Simulation summary

Q: What does BEEF-vdW give for V<sub>4</sub>TiTaHf<sub>2</sub>Ge<sub>4</sub> (Amm2) (remark: doubtful: it includes the strain energy of another functional's geometry)?
A: The energy of mixing ΔE<sub>mix</sub> (reference states: HfTiV<sub>2</sub>Ge<sub>2</sub> and HfTaV<sub>2</sub>Ge<sub>2</sub>, both in space group Cmcm) is -8.387 meV/atom.